First-principles data

## cubic TiV2Ru [F-43m]
r2SCAN meta-GGA results
Ti–Ru nearest-neighbor distance: 2.64 Å
Ti–V nearest-neighbor distance: 2.64 Å
shortest V–V distance: 2.64 Å

## orthorhombic Ca3Rh6As5 [Pmmn]
r2SCAN meta-GGA results
Rh–As nearest-neighbor distance: 2.39 Å
Ca–As nearest-neighbor distance: 2.97 Å

## monoclinic AgTeO2F [P2_1/m]
r²SCAN+rVV10 results
Te–O nearest-neighbor distance: 1.83 Å
Te–F nearest-neighbor distance: 2.16 Å
Ag–O nearest-neighbor distance: 2.42 Å

## triclinic TlAg2AuBr8 [P-1]
r²SCAN+rVV10 results
Au–Br nearest-neighbor distance: 2.46 Å
Ag–Br nearest-neighbor distance: 2.61 Å
Tl–Br nearest-neighbor distance: 2.69 Å

## monoclinic KAuHfTe3 [P2_1/m]
r²SCAN+rVV10 results
Au–Te nearest-neighbor distance: 2.71 Å
Hf–Te nearest-neighbor distance: 2.82 Å
K–Te nearest-neighbor distance: 3.47 Å

## tetragonal La2Ir3ZnAs4 [P-4m2]
r2SCAN meta-GGA results
Ir–As nearest-neighbor distance: 2.46 Å
Zn–As nearest-neighbor distance: 2.58 Å
La–As nearest-neighbor distance: 3.27 Å

## Ti3Pt4In [Pmma]
r2SCAN meta-GGA results
Ti–Pt nearest-neighbor distance: 2.74 Å
Pt–In nearest-neighbor distance: 2.81 Å

## BiGeTe3 [P21/m]
r²SCAN+rVV10 results
Ge–Te nearest-neighbor distance: 2.71 Å
Bi–Te nearest-neighbor distance: 3.08 Å

## orthorhombic TlPbI2Br [Cmcm]
r²SCAN+rVV10 results
Pb–Br nearest-neighbor distance: 3.01 Å
Pb–I nearest-neighbor distance: 3.22 Å
Tl–Br nearest-neighbor distance: 3.28 Å

## monoclinic CuCrTe4 [C2/m]
r²SCAN+rVV10 results
Cu–Te nearest-neighbor distance: 2.51 Å
Cr–Te nearest-neighbor distance: 2.70 Å

## monoclinic Ti3Ta4Nb4 [C2/m]
r2SCAN meta-GGA results
shortest Nb–Nb distance: 2.76 Å
Ta–Nb nearest-neighbor distance: 2.79 Å
Ti–Nb nearest-neighbor distance: 2.83 Å
shortest Ti–Ti distance: 2.85 Å

## cubic ZrCu3 [Fm-3m]
r2SCAN meta-GGA results
shortest Cu–Cu distance: 2.64 Å
Zr–Cu nearest-neighbor distance: 2.64 Å

## K2CaPbF6 [P21/c]
r2SCAN meta-GGA results
Ca–F nearest-neighbor distance: 2.25 Å
Pb–F nearest-neighbor distance: 2.43 Å
K–F nearest-neighbor distance: 2.64 Å

## triclinic C23H14Br2O [P-1]
r²SCAN+rVV10 results
C–H nearest-neighbor distance: 1.08 Å
C–O nearest-neighbor distance: 1.22 Å
shortest C–C distance: 1.37 Å
C–Br nearest-neighbor distance: 1.90 Å

## Ti8FeRh3 [P4/mmm]
r2SCAN meta-GGA results
Ti–Fe nearest-neighbor distance: 2.58 Å
Ti–Rh nearest-neighbor distance: 2.67 Å

## orthorhombic TlSm2F7 [Cmmm]
r2SCAN meta-GGA results
Sm–F nearest-neighbor distance: 2.24 Å
Tl–F nearest-neighbor distance: 3.09 Å